At the r²SCAN level, a neutral missing Cr atom in Al₇Cr (Fm-3m, #225) (supercell size: 32 atoms, chemical potential limit: Al-rich) shows a defect formation enthalpy ΔHf of 0.42 eV. At the HISS level, the (100) surface of La4CoBi2 (I4/mmm) (12.4 Å film) shows an E_vac − EF of 2.92 eV.